[DFT-r2SCAN] zinc-blende silicon carbide, point defect Cr_Si, M_tot = 1 μ_B at q = +1, M_tot = 2 μ_B at q = 0 (remark: such energies were too low in their lab check): vertical emission energy if radiative (electron capture at charge +1) = 1.35 eV, vertical photoionization energy (hole release from charge +1) = 0.37 eV
[HISS] rutile (titanium dioxide), point defect Ni_Ti, M_tot = 1 μ_B at q = +1, M_tot = 0 μ_B at q = 0 (remark: one charge is never the lowest (negative U); the spin is unsure; the same atoms are lower as another defect; a lower electronic state was found; depends on the cell's size; such values missed their lab check): vertical emission energy if radiative (electron capture at charge +1) = 2.11 eV
[DFT-r2SCAN] baddeleyite (zirconia), point defect Fe_Zr, M_tot = 4 μ_B at q = 0, M_tot = 5 μ_B at q = -1 (remark: the spin is unsure; such energies were too low in their lab check): vertical emission energy if radiative (electron capture at charge 0) = 2.32 eV
[DD-r2SCAN] zinc-blende GaAs (F-43m), N on As's site next to a vacancy of As, net spin 1 μB at charge 0 and 0 μB at charge -1, in a metastable form at charge 0 (remark: one charge is never the lowest (negative U); such values missed their lab check): vertical emission energy if radiative (electron capture at charge 0) = 0.06 eV, vertical photoionization energy (hole release from charge 0) = 1.29 eV
[DFT-r2SCAN] zinc-blende InP (F-43m), In on P's site, net spin 0 μB at charge +4 and 1 μB at charge +3 (remark: one charge is never the lowest (negative U); one charge would lose its carrier to a band; such energies were too low in their lab check): vertical emission energy if radiative (electron capture at charge +4) = 0.52 eV, vertical photoionization energy (hole release from charge +4) = 0.51 eV
[DFT-HSE06] gallium nitride (GaN), Va_N-P_N associate, M_tot = 0 μ_B at q = +3, M_tot = 1 μ_B at q = +2 (remark: one charge is never the lowest (negative U); such energies were too low in their lab check): vertical emission energy if radiative (electron capture at charge +3) = 1.79 eV, vertical photoionization energy (hole release from charge +3) = 1.42 eV
[HISS] IGZO (InGaZnO4) (P2/m), Va_Ga-Al_Zn associate, ordered cation arrangement, net magnetization 1 μB (q = -1), 0 μB (q = -2) (remark: one charge is never the lowest (negative U); the same atoms are lower as another defect; such values missed their lab check): vertical emission energy if radiative (electron capture at charge -1) = 0.57 eV, vertical photoionization energy (electron release from charge -2) = 3.33 eV, vertical emission energy if radiative (hole capture at charge -2) = 0.71 eV, vertical photoionization energy (hole release from charge -1) = 3.47 eV
[DFT-HSE06] α-alumina, H_i-Zn_Al associate, M_tot = 1 μ_B at q = +1, M_tot = 0 μ_B at q = 0 (remark: such energies were too low in their lab check): vertical emission energy if radiative (electron capture at charge +1) = 6.08 eV, vertical photoionization energy (hole release from charge +1) = 2.03 eV
[HISS] ZrSiO4 (I41/amd), N on O's site, net spin 1 μB at charge +2 and 0 μB at charge +1, in a metastable form at charge +1 (remark: one charge is never the lowest (negative U); the same atoms are lower as another defect; such values missed their lab check): vertical emission energy if radiative (electron capture at charge +2) = 3.90 eV, vertical photoionization energy (electron release from charge +1) = 6.65 eV, vertical emission energy if radiative (hole capture at charge +1) = 0.77 eV, vertical photoionization energy (hole release from charge +2) = 3.51 eV
[HISS] cubic indium oxide, point defect Os_In, In site with O coordination number 6 and average bond distance 2.18 Å, supercell moment 2 μB for charge +3, 3 μB for charge +2, metastable atomic arrangement for charge +3 (remark: such values missed their lab check): vertical emission energy if radiative (electron capture at charge +3) = 2.04 eV
[DFT-HSE06] cubic boron arsenide, point defect Ge_B, M_tot = 0 μ_B at q = +1, M_tot = 1 μ_B at q = 0 (remark: such energies were too low in their lab check): vertical emission energy if radiative (hole capture at charge 0) = 1.78 eV, vertical photoionization energy (hole release from charge +1) = 1.82 eV
[DFT-HSE06] argutite (germanium dioxide), point defect Va_Ge, M_tot = 1 μ_B at q = -3, M_tot = 0 μ_B at q = -4 (remark: such energies were too low in their lab check): vertical emission energy if radiative (electron capture at charge -3) = 0.21 eV, vertical photoionization energy (electron release from charge -4) = 2.71 eV, vertical emission energy if radiative (hole capture at charge -4) = 1.06 eV, vertical photoionization energy (hole release from charge -3) = 3.56 eV
[HISS] β-gallium oxide (C2/m), point defect Rh_Ga, gallium site having 6 oxygen neighbours, mean distance 2.00 Å, excess of spin-up over spin-down worth 1 μB at charge +1 and 0 μB at charge 0 (remark: the host also self-traps holes; such values missed their lab check): vertical emission energy if radiative (hole capture at charge 0) = 1.03 eV, vertical photoionization energy (hole release from charge +1) = 2.70 eV
[HISS] 2H-MoS2 (P63/mmc), interstitial H, net spin 0 μB at charge +1 and 1 μB at charge 0 (remark: such values missed their lab check): vertical emission energy if radiative (electron capture at charge +1) = 0.18 eV, vertical photoionization energy (electron release from charge 0) = 1.21 eV, vertical emission energy if radiative (hole capture at charge 0) = 0.12 eV, vertical photoionization energy (hole release from charge +1) = 1.14 eV
[DD-r2SCAN] alpha-quartz silica (P3221), C_O-As_Si associate, M_tot = 1 μ_B at q = 0, M_tot = 0 μ_B at q = -1 (remark: it has rearranged away from the named sites; such values missed their lab check): vertical emission energy if radiative (electron capture at charge 0) = 2.18 eV, vertical photoionization energy (electron release from charge -1) = 4.74 eV, vertical emission energy if radiative (hole capture at charge -1) = 5.84 eV, vertical photoionization energy (hole release from charge 0) = 8.40 eV
[DFT-r2SCAN] monoclinic HfO2 (P21/c), Sn on Hf's site next to Ta on Hf's site, net spin 0 μB at charge -1 and 1 μB at charge -2, in a metastable form at charge -1 (remark: the host also self-traps holes; such energies were too low in their lab check): vertical emission energy if radiative (hole capture at charge -2) = 3.45 eV